Calculated properties

Task: estimate the r2SCAN result for one impact of a neutral 50 eV Ar atom on hydroxylated (-111) surface of monoclinic HfO$_{2}$, with 2.3 terminal and 2.3 bridging OH per nm², after 3.1 OH per nm² have been exchanged for Cl (θ = 0°, aim point 0.1 Å from the topmost Hf atom, impact parameters 1.87 Å to O at the top and 0.10 Å to Hf at 1.0 Å below the top, T = 0 K) (remark: not checked against measurements; the pseudopotentials make the closest collision's repulsion too high; one trajectory, not a mean; too near zero to tell its sign).
Answer: post-impact energy of the relaxed slab and all species leaving it, kinetic energy excluded, with respect to the original slab and the isolated projectile 0.12 eV

Task: estimate the RPBE on r2SCAN geometries result for one impact of a neutral 25 eV Ar atom on (0001) surface of β-Si$_{3}$N$_{4}$ bearing 6.0 NH$_{2}$ and 6.0 NH per nm² (incident along the normal, aimed at a point 0.1 Å from the highest Si atom, on a line that passes 0.52 Å from H 0.9 Å above the top and 0.98 Å from N at the top, slab at 0 K) (remark: not checked against measurements; one trajectory, not a mean).
Answer: post-impact energy of the relaxed slab and all species leaving it, kinetic energy excluded, with respect to the original slab and the isolated projectile 1.41 eV

Task: estimate the r2SCAN result for one impact of a neutral 25 eV Ne atom on initially bare Si(100), with buckled dimers (p(2×2)), after adding 13.5 F per nm² (incident along the normal, aimed at a point 0.1 Å from the highest Si atom, on a line that passes 1.30 Å from F 0.8 Å above the top and 1.50 Å from F 0.6 Å above the top, slab at 0 K) (remark: not checked against measurements; one trajectory, not a mean).
Answer: post-impact energy of the relaxed slab and all species leaving it, kinetic energy excluded, with respect to the original slab and the isolated projectile 3.37 eV